{"compound": "orthorhombic Mg2O5W", "space_group": "Cmcm", "method": "DD-r2SCANH", "calculated largest E_g near the Fermi energy [eV]": 5.118, "calculated highest occupied to lowest unoccupied eigenvalue gap [eV]": 5.118}
{"compound": "ZrCoSi", "space_group": "P21/m", "system": "(010) surface, 7.5 Å film", "method": "DFT (PBEsol)", "E_vac − E_F [eV]": 4.3}